SiC (No. 160), atomically thin sheet, number of layers: 2 by DFT (LDA) (remark: doubtful) -> E$_{vac}$ − E$_{CBM}$ 3.0 eV; vs experiment: SiC (4H, P63mc): electron affinity = 3.8 eV (approximate value)